At the ωB97M-V//ωB97X-D3(BJ) level, the gas-phase dissociation ZnCl(OiPr)⁻ → ZnCl⁻ + OiPr (remark: not checked against measurements) shows a dissociation energy at 0 K of 2.19 eV.

According to ωB97M-V//ωB97X-D3(BJ), the gas-phase reaction MoO₂FCl⁻ → MoO₂F⁻ + Cl (remark: not checked against measurements) has a dissociation energy at 0 K of 4.32 eV.

According to ωB97M-V//ωB97X-D3(BJ), the gas-phase dissociation Mo(iPr)F5⁻ → Mo(iPr)F4⁻ + F (remark: not checked against measurements) has a dissociation energy at 0 K of 3.99 eV.

At the ωB97M-V//ωB97X-D3(BJ) level, the gas-phase dissociation AlMe2(OEt)⁺ → AlMe(OEt) + CH3⁺ (remark: not checked against measurements) shows a dissociation energy at 0 K of 4.37 eV.

At the ωB97M-V//ωB97X-D3(BJ) level, the dissociation of gas-phase AsCl₂Br⁺ into AsClBr⁺ and Cl (remark: not checked against measurements) shows a dissociation energy at 0 K of 1.49 eV.

At the ωB97M-V//ωB97X-D3(BJ) level, cleavage of the free In(OSiH₃) cation into In⁺ and a neutral SiH₃O fragment (remark: not checked against measurements) shows a dissociation energy at 0 K of 0.83 eV.

At the ωB97M-V//ωB97X-D3(BJ) level, the gas-phase dissociation Ir(MeCp)(CO)2⁺ → Ir(MeCp)(CO)⁺ + CO (remark: not checked against measurements; far from the other functionals) shows a dissociation energy at 0 K of 2.32 eV.

According to ωB97M-V//ωB97X-D3(BJ), the gas-phase dissociation MnO2F⁺ (rearranged) → MnO2 + F⁺ (remark: not checked against measurements; unsure, as CCSD(T) disagrees; spin-contaminated) has a dissociation energy at 0 K of 12.38 eV.

At the ωB97M-V//ωB97X-D3(BJ) level, the gas-phase dissociation YCp2⁺ → YCp + Cp⁺ (remark: not checked against measurements; a ground state's spin is unsure) shows a dissociation energy at 0 K of 7.74 eV.

At the ωB97M-V//ωB97X-D3(BJ) level, the gas-phase dissociation CoCl2(tmeda)⁺ → CoCl2⁺ + tmeda (tmeda: tetramethylethylenediamine) (remark: not checked against measurements) shows a dissociation energy at 0 K of 5.14 eV.

At the ωB97M-V//ωB97X-D3(BJ) level, the gas-phase dissociation InMe2(NHtBu)⁺ → InMe2⁺ + NHtBu (remark: not checked against measurements) shows a dissociation energy at 0 K of 1.61 eV.

According to ωB97M-V//ωB97X-D3(BJ), the gas-phase dissociation C2H5I⁺ → CH2I + CH3⁺ (parent molecule: iodoethane) (remark: not checked against measurements) has a dissociation energy at 0 K of 4.44 eV.

At the ωB97M-V//ωB97X-D3(BJ) level, the dissociation of gas-phase InFBr⁺ into InF⁺ and Br (remark: not checked against measurements) shows a dissociation energy at 0 K of 2.89 eV.

According to ωB97M-V//ωB97X-D3(BJ), the gas-phase dissociation GeH(vinyl)⁻ → Ge(vinyl) + H⁻ (remark: not checked against measurements) has a dissociation energy at 0 K of 3.10 eV.

At the ωB97M-V//ωB97X-D3(BJ) level, the gas-phase dissociation Ge(O)Me⁺ → GeO + CH3⁺ (remark: not checked against measurements) shows a dissociation energy at 0 K of 2.21 eV.

According to ωB97M-V//ωB97X-D3(BJ), the dissociation of gas-phase AlHI⁺ into AlH⁺ and I (remark: not checked against measurements) has a dissociation energy at 0 K of 3.15 eV.